formula & case & functional & result \\
\hline
the product complex of the gas-phase ligand exchange Ni(CH2CHCH2)Cp + SiH2Cl2 → NiCpCl + SiH2ClCH2CHCH2 & singlet & ωB97X-D3(BJ) & distance between the Si and C atoms that become bonded in the reaction 1.87 Å; MBO of the Si–C bond that forms in the reaction 1.05 \\
gaseous Si(vinyl)(OMe)3 & - & PBE0-D3(BJ) & interatomic distance between the central silicon atom and the carbon atom of the ligand 1.846 Å; minimum Si-O distance from the central atom to a ligand 1.627 Å; d$_{max}$(Si-O), center to ligand 1.638 Å; IAO partial charge of the central Si atom 1.68 e; QTAIM atomic charge q(Si) at the central atom 3.18 e \\
first transition state in the aqueous cleavage of the Si-C bond of SiF3-CH3 (a cluster model of a low-k organosilicate) by OH⁻ & 4 further explicit waters, etchant at 1 mol/L, associative path; at this point: Si-O forms and H transfer & B3LYP-D4/C-PCM & d(Si–C) for the bond to the leaving group 1.815 Å; absolute value of the imaginary frequency 149 cm-1; r(Si–O, forming) 3.214 Å; forming bond–leaving group bond angle 81 degrees \\
gaseous SiMe2(SH) & name: dimethyl(sulfanyl)silicon & ωB97X-D3(BJ) & distance from the silicon centre to a ligand carbon atom 1.876 Å; Si–S distance 2.143 Å; C–Si–C valence angle 111 degrees; minimum bond angle θ(C–Si–S) 105 degrees; largest C–Si–S bond angle 111 degrees \\
gaseous SiMe(OEt)3 & name: triethoxy(methyl)silane & ωB97X-D3(BJ) & distance from the silicon centre to a ligand carbon atom 1.850 Å; length of the shortest bond between central Si and ligand O 1.635 Å; longest Si(center)–O(ligand) distance 1.646 Å; minimum bond angle θ(C–Si–O) 106 degrees; largest C–Si–O bond angle 112 degrees; narrowest O–Si–O angle 105 degrees \\
saddle point for the gas-phase Pt(CH$_{2}$CHCH$_{2}$)$_{2}$ + SiH$_{2}$Cl$_{2}$ → Pt(CH$_{2}$CHCH$_{2}$)Cl + SiH$_{2}$ClCH$_{2}$CHCH$_{2}$ ligand-exchange reaction & singlet pathway, elementary step 1 of 2 & ωB97X-D3(BJ) & distance between the Si and C atoms that become bonded in the reaction 2.83 Å; MBO of the Si–C bond that forms in the reaction 0.16 \\
intermediate in the aqueous cleavage of the Si-C bond of SiF3-CH3 (a cluster model of a low-k organosilicate) by acid hydrolysis with H3O⁺ & 4 further explicit waters, etchant at 1 mol/L, associative path; at this point: adduct & B3LYP-D4/C-PCM & d(Si–C) for the bond to the leaving group 1.860 Å; Si-O bond length (entering group) 1.701 Å; angle θ between the newly formed bond and the bond to the leaving group (LG) 122 degrees \\
the second transition state in the aqueous oxidation of the Si-C bond of SiF3-CH3 (a cluster model of a low-k organosilicate) by H2O2 & 3 further explicit waters, etchant at 1 mol/L, multistep oxidation; at this point: C-O forms, Si-C breaks and O-O breaks & B3LYP-D4/C-PCM & d(Si–C) for the bond to the leaving group 2.011 Å; absolute value of the imaginary frequency 532 cm-1 \\
gaseous SiMeF2⁻ & singlet, anion of: difluoro(methyl)silicon & ωB97X-D3(BJ) & Si–C distance 1.939 Å; distance from the silicon centre to a ligand fluorine atom 1.690 Å; minimum bond angle θ(C–Si–F) 96 degrees; largest C–Si–F bond angle 97 degrees; F–Si–F valence angle 98 degrees \\
second transition state in the aqueous cleavage of the Si-C bond of Si(OH)F2-CH3 (a cluster model of a low-k organosilicate) by HF2⁻ & 3 further explicit waters, etchant at 1 mol/L, associative path; at this point: Si-F forms and H transfer & B3LYP-D4/C-PCM & d(Si–C) for the bond to the leaving group 1.904 Å; absolute value of the imaginary frequency 209 cm-1; r(Si–F, forming) 2.242 Å; forming bond–leaving group bond angle 87 degrees \\
gaseous SiMe3 & name: trimethylsilyl radical & ωB97X-D3(BJ) & distance from the silicon centre to a ligand carbon atom 1.880 Å; C–Si–C valence angle 110 degrees \\
the second transition state in the aqueous cleavage of the Si-C bond of SiF-CH2 at a corner of the cage Si4(CH2)6, whose other corners bear H (a cluster model of SiC) by HF2⁻ & 3 further explicit waters, etchant at 1 mol/L, associative path; at this point: Si-C breaks and H transfer & B3LYP-D4/C-PCM & d(Si–C) for the bond to the leaving group 2.441 Å; absolute value of the imaginary frequency 623 cm-1 \\
second transition state in the aqueous cleavage of the Si-C bond of SiF3-CH3 (a cluster model of a low-k organosilicate) by water & 4 further explicit waters, in pure water, associative path; at this point: H transfer & B3LYP-D4/C-PCM & d(Si–C) for the bond to the leaving group 1.859 Å; absolute value of the imaginary frequency 213 cm-1 \\
product complex of the gas-phase silylation Ni(CH2CHCH2)Cp + Si2H6 → Ni(SiH3)Cp + SiH3CH2CHCH2 & in the singlet electronic state & ωB97X-D3(BJ) & distance between the Si and C atoms that become bonded in the reaction 1.88 Å; MBO of the Si–C bond that forms in the reaction 1.03 \\
gas-phase pre-insertion complex of SiH(CH$_{3}$)$_{3}$ and SiH$_{2}$ leading to CH$_{3}$SiH$_{2}$SiH(CH$_{3}$)CH$_{3}$ & in the singlet electronic state & ωB97X-D3(BJ) & d(Si–C) for the bond broken by the reaction 1.86 Å; bond order (Mayer) of the Si–C bond broken on going from reactants to products 1.16; Si–Si distance (bond formed in the reaction) 2.80 Å; MBO(Si–Si) for the bond made in the reaction 0.38; distance between the Si and C atoms that become bonded in the reaction 3.57 Å; MBO of the Si–C bond that forms in the reaction 0.00 \\
second transition state in the aqueous cleavage of the Si-C bond of SiF3-CH3 (a cluster model of a low-k organosilicate) by HF & 4 further explicit waters, etchant at 1 mol/L, associative path; at this point: Si-O forms, Si-C breaks and 2 H transfers & B3LYP-D4/C-PCM & d(Si–C) for the bond to the leaving group 2.043 Å; absolute value of the imaginary frequency 1023 cm-1; r(Si–O, forming) 3.036 Å; forming bond–leaving group bond angle 59 degrees \\
second transition state in the aqueous cleavage of the Si-C bond of Si(OH)3-CH2SiH3 (a cluster model of SiC or SiCO) by acid hydrolysis with H3O⁺ & 4 further explicit waters, etchant at 1 mol/L, direct path with no adduct; at this point: Si-O forms, Si-C breaks and H transfer & B3LYP-D4/C-PCM & d(Si–C) for the bond to the leaving group 2.272 Å; absolute value of the imaginary frequency 115 cm-1; r(Si–O, forming) 3.040 Å; forming bond–leaving group bond angle 177 degrees \\
third transition state in the aqueous cleavage of the Si-C bond of Si(OH)3-CH2SiH3 (a cluster model of SiC or SiCO) by acid hydrolysis with H3O⁺ & 2 further explicit waters, etchant at 1 mol/L, dissociative path; at this point: Si-O forms & B3LYP-D4/C-PCM & d(Si–C) for the bond to the leaving group 3.615 Å; absolute value of the imaginary frequency 40 cm-1; r(Si–O, forming) 3.370 Å; forming bond–leaving group bond angle 121 degrees \\
transition state of the gas-phase reaction HfCpCl3 + SiCl(OSiH3)3 → HfCl4 + Si(OSiH3)3(cyclo[CHCHCHCHCH]) & singlet path; second reactant: a molecular model of a chloride; surface modeled: silica & ωB97X-D3(BJ) & length of the developing silicon–carbon bond 2.15 Å; forming-bond Si-C Mayer BO 0.48 \\
intermediate in the aqueous oxidation of the Si-C bond of Si(OH)3-CH2SiH3 (a cluster model of SiC or SiCO) by H2O2 & 3 further explicit waters, etchant at 1 mol/L, multistep oxidation; at this point: adduct & B3LYP-D4/C-PCM & d(Si–C) for the bond to the leaving group 1.883 Å \\
the first transition state in the aqueous cleavage of the Si-C bond of SiF3-CH3 (a cluster model of a low-k organosilicate) by HF & 3 further explicit waters, etchant at 1 mol/L, associative path; at this point: Si-F forms and 2 H transfers & B3LYP-D4/C-PCM & d(Si–C) for the bond to the leaving group 1.833 Å; absolute value of the imaginary frequency 162 cm-1; r(Si–F, forming) 2.310 Å; forming bond–leaving group bond angle 81 degrees \\
the transition state of the gas-phase ligand exchange Ru(C2H5)Cp(CO)2 + SiH2Cl2 → RuHCp(CO)2 + SiHCl2CH2CH3 & singlet path & ωB97X-D3(BJ) & length of the developing silicon–carbon bond 2.14 Å; forming-bond Si-C Mayer BO 0.60 \\
saddle point for the gas-phase Ga(C$_{2}$H$_{5}$)$_{3}$ + Si$_{2}$H$_{6}$ → GaH(C$_{2}$H$_{5}$)$_{2}$ + CH$_{3}$CH$_{2}$SiH$_{2}$SiH$_{3}$ ligand-exchange reaction & S = 0 pathway & ωB97X-D3(BJ) & length of the developing silicon–carbon bond 2.27 Å; forming-bond Si-C Mayer BO 0.54 \\
complex of Al(CH$_{3}$)Cl$_{2}$ with SiH$_{2}$ClCH$_{3}$ formed when Al(CH$_{3}$)$_{2}$Cl and SiH$_{2}$Cl$_{2}$ exchange ligands in the gas phase & in the singlet electronic state & ωB97X-D3(BJ) & distance between the Si and C atoms that become bonded in the reaction 1.84 Å; MBO of the Si–C bond that forms in the reaction 1.17 \\